First-principles data

ordered Ta$_{0.25}$Nb$_{0.75}$P in C2, uniaxial strain ε = +2.25% along [100] / WC / calculated bandgap 0.00 eV
SeS in P2, at 3 GPa / r2SCAN+rVV10 / calculated bandgap 0.65 eV
ordered InTe$_{0.5}$Se$_{0.5}$, two-dimensional (2D) nanosheet, -1% equibiaxial in-plane strain / HSE06@PBE / calculated bandgap 1.70 eV
Cu / PBE / C$_{44}$ 79.13 GPa / ν$_{VRH}$ 0.338 / isotropic aggregate V$_P$ 4.855 km s⁻¹ / v$_t$ (polycrystal) 2.405 km s⁻¹ / Debye temperature from elastic constants 351.1 K; vs lab value: C44 = 75.7 GPa (fcc), Poisson's ratio = 0.36 (commercially pure), longitudinal speed of sound = 5 km/s (298 K), transverse speed of sound = 2270 m/s (298 K, rolled), Debye temperature = 315 K (fcc, 298 K)
19H-SiC, (11-20) in-plane biaxial strain of +0.75% / CHGNet 0.3.0+D3(BJ) (machine-learned potential) / E(ε) − E(0) 0.973 meV/atom / half-trace of the in-plane stress tensor (compression negative) 2.368 GPa
MgSn$_2$ZnO$_4$ in P4/nmm, at 3 gigapascals / PBE+D3(BJ) / calculated minimum direct band gap 1.489 eV
cotunnite-type CaH$_2$ / PBEsol (remark: without LO-TO splitting) / highest phonon wavenumber at q = 0 (without LO–TO splitting) 1140 cm-1
ordered W$_{0.5}$Mo$_{0.5}$Sb in P-6m2, (10-10) in-plane biaxial strain of -0.8% / PBE / cell parameter along the c axis 7.197 Å / ρ 10.92 g cm⁻³ / nearest-neighbor distance averaged over all atoms 2.734 Å / d$_{min}$(Sb–first shell) 2.732 Å / largest Sb–ligand distance in the first coordination shell 2.744 Å / out-of-plane strain ε$_⊥$ for the (10-10) orientation 0.934 %